With r2SCAN on HSE06 geometries, we obtain for the Sc-F pair (Sc_Ga–F_i) in GaN (charge 0, spin 1/2, about Cs symmetry, nucleus: Ga with 4 N at 1.95 Å, 1.95 Å from the atom with the most spin, mean of 2 alike) (remark: this charge is never the stable one) a ⁶⁹Ga quadrupole coupling constant of 16.8 MHz and a spin density integrated over the atom's Voronoi cell of -0.008 electrons.
Calculations on the Cl-Si pair (ClO–SiZr) in monoclinic ZrO2 (lowest-energy structure taken separately for each charge) with DD-r2SCAN (remark: not checked against measurements) yield a defect relaxation volume in charge state +1 at E_F = E_VBM of 4.6 Å^3, a trace of the relaxation volume tensor for q = +1, E_F at the CBM of 4.9 Å^3, a gradient of formation energy against tensile biaxial strain, (001) plane, charge +1, p-type limit (E_F at VBM) of 160 meV/% and a strain derivative of the defect formation energy under uniaxial tension along [100], charge state +1, Fermi level at the VBM of 24 meV/%.
Calculations on a ferroelectric Pca2_1 Hf0.5Zr0.5O2(111) film sandwiched between Ru(0001) electrodes under short-circuit conditions (6 cation planes thick, ordered alloy, hcp Ru strained to fit the film, abrupt single-domain model, polarization counted from cubic fluorite, with Pt in place of the metal of the electrode's first plane at its top interface) with PBEsol with a finer k-mesh on r2SCAN+rVV10 geometries (remark: not checked against measurements) yield a ΔE (P_up state minus P_down state) of -0.43 J m-2.
Calculations on Rh migration by the interstitial mechanism in ZrSi2 (space group Cmcm) (axes c < a < b) with PBEsol on r2SCAN geometries (remark: not checked against measurements) yield an energy barrier for migration parallel to [100] of 3.01 eV, a migration barrier within the (010) plane of 3.11 eV, an upper limit on the migration energy for diffusion in all three dimensions of 5.68 eV and a formation energy of the highest transition state for Rh migration, referenced to bulk Rh of 1.86 eV.
Calculations on a Mn atom (in CHMnO2; bonded to O, and to 3 O of the surface) of the adsorbed product of the step O-Mn(EtCp)* + HCOOH → O-Mn(O2CH)* + EtCpH (earlier: Mn(EtCp)2 binds at O-H and loses EtCp as EtCpH) on (101)-oriented α-cristobalite SiO2 with a single-silanol surface concentration of 4.9 × 10¹⁴ cm⁻² (coverage = 0.61/nm2) with r2SCAN ΔSCF on r2SCAN+rVV10 geometries (remark: its lab check passed, but had no case like this; its calibration, in a metal, may not carry over; the product may have lower forms; less sure, as electrons probably drifted into a level that the hole pulls down; about the mean of a spin-split line; less sure for a transition metal in a compound) yield a BE(Mn 2p3/2) relative to E_vac of the surface prior to adsorption (single-line experimental calibration) of 647.32 eV.
With HISS, we obtain for P on In's site near the interface of pseudomorphic In0.5Ga0.5As on InP(001) (6.8 Å into the InP from interface 1, at a site bonded to 4 P) (remark: one site in one model; the same calculation in HSE06 missed its lab check) an effective correlation energy U (negative for negative-U behavior), charge state +1 of 0.14 eV and an effective correlation energy U (negative for negative-U behavior), charge state 0 of 0.73 eV.
With optB88-vdW//rev-vdW-DF2, we obtain for the surface reaction SiH2Cl2* → SiH2Cl* + Cl* on silicon-terminated NbSi2(10-12) precovered with 7.8 CH3/nm² (surface cell area 1.53 nm²) (remark: the same calculation in rev-vdW-DF2 missed its lab check on clean surfaces' barriers; the surface itself rearranges; the layer rearranges into a higher form than its reference, and a lower one may exist; may include a further rebuilding of the surface) a reverse activation energy relative to the separately adsorbed products of 1.27 eV.
With r2SCAN molecular dynamics, we obtain for the recoil ejection of Cl from the surface of rearranged form of bare β-Ga2O3(010), then modified (O replaced by 2 Cl: 2.9 per nm²) (outermost Cl atom with 1 Cl-Ga bond to the surface, recoil along the outward surface normal, 1.37 nm² cell, 0 K) (remark: not checked against measurements) a min. recoil energy required for ejection of 4.91 eV and a threshold recoil energy normalized to the frozen-atom removal energy of 1.21.
With PBEsol on rescaled r2SCAN geometries, we obtain for a free-standing 0.81 nm thick (112) film of Pt2Si (space group I4/mmm, no. 139) (4-layer slab at 300 K, current in the [11-1] direction) (remark: not checked against measurements) a width-normalised Sharvin conductance G_Sh/W of 8.76 G₀/nm, an area-normalized ballistic conductance of 0.836 ×10¹⁵ S/m², a Sharvin conductance per unit area relative to the bulk value of 1.03 and a ratio of electrical conductivity to that of the bulk for a common constant relaxation time of 0.843.
Calculations on a surface Ti atom (bonded to 4 O, and to O of the adsorbate; 1.5 Å below the adsorbate-free surface's top heavy atom) beside the adsorbed product of the step OH* + AcOH → OAc* + H2O on hydroxyl-covered anatase TiO2(001) with a terminal OH density of 4.7 × 10¹⁴ cm⁻² (coverage = 0.78/nm2) with r2SCAN+rVV10 (remark: the real surface's full reconstruction is left out; the product may have lower forms) yield a shortest Ti–O bond of 1.77 Å, a Ti-O bond length (max) of 2.01 Å and a Ti–O(ads) bond length of 1.86 Å.
With LAK on r2SCAN geometries, we obtain for an O atom (bonded to 3 Ga; 3.06 Å from the defect) at an O vacancy with one H 2.8 Å away (charge -1; as H on metal; the missing O was bonded to 2 Ga and 1 Zn; the metals nearest to the vacant site are Ga at 1.5 Å, Zn at 1.9 Å, Ga at 2.1 Å, Zn at 3.3 Å and Ga at 3.4 Å) in amorphous Ga-Zn-O with Ga:Zn = 1:1 (remark: such values missed their lab check; a learned potential made the glass; metals trap two of the electrons; the sign means little, as η is near 1) an oxygen-17 quadrupolar coupling C_Q of -4.57 MHz.
Calculations on polar orthorhombic (Pca21) HfO2 with Sr on 3.12% of the cation sites and Ta on 6.25% of the cation sites (stress-free, one quasi-random Hf29Ta2SrO64 cell, uniform polarization reversal with the polar and spacer layers swapping roles) with LDA (remark: the same calculation in r2SCAN+rVV10 missed its lab check; another path to the same state is lower; real films switch at far lower fields) yield a homogeneous-switching coercive field from the path's steepest slope, forward of 17.1 MV/cm and an E_c (intrinsic, max. path slope, backward) of 16.8 MV/cm.
With HSE06-D3(BJ)//r2SCAN+rVV10, we obtain for the reaction Y(CH3COO)3* + 3 H* (on O) → Y vacancy holding 3 H + Y(CH3COO)3(g) at a top Y atom (originally bonded to 5 O) on bare bixbyite-type Y2O3(111) (1.94 nm² surface cell) (remark: not checked against measurements; a state may be metastable) an energy cost of releasing the etch product from the surface into the gas phase of 6.61 eV.
Calculations on a Si atom (bonded to 2 O at 1.61 to 1.64 Å, 1 N at 1.70 Å and 1 Si at 2.42 Å; 1.3 Å from the defect's centre; 0.1 Å into the amorphous Si3N4 from the interface) at an O vacancy (charge -1; spin moment 1 μB; 0.3 Å into the amorphous Si3N4 from the interface) in a stack of SiO2 on Si3N4 with HSE06 (remark: one small model of the interface; the carrier is trapped on other atoms nearby) yield a silicon partial atomic charge (IAO scheme, ground state) of 1.35 e.
With r2SCAN, we obtain for the Zr-Li pair (Zr_Hf–Li_i) in baddeleyite-type HfO2 (defect charge of +1) (remark: such values missed their lab check) an initial-state O 1s BE shift vs. pristine bulk (one atom, 1.3 Å from defect center) of 0.38 eV, an initial-state O 1s BE shift vs. pristine bulk (one atom, 1.5 Å from defect center) of 0.28 eV, an initial-state O 1s BE shift vs. pristine bulk (one atom, 2.3 Å from defect center) of 0.23 eV, an initial-state O 1s BE shift vs. pristine bulk (one atom, 2.5 Å from defect center) of 0.23 eV, an initial-state O 1s BE shift vs. pristine bulk (one atom, 2.6 Å from defect center) of 0.34 eV and an initial-state O 1s BE shift vs. pristine bulk (one atom, 3.0 Å from defect center) of 0.24 eV.
Calculations on gaseous GaMe2(NEt2) (name: (diethylamido)dimethylgallium) with binary-encounter-Bethe (BEB) theory on G0W0 levels//ωB97X-D3(BJ) (remark: not checked against measurements) yield an electron energy at the peak of the ionisation cross section of 73 eV.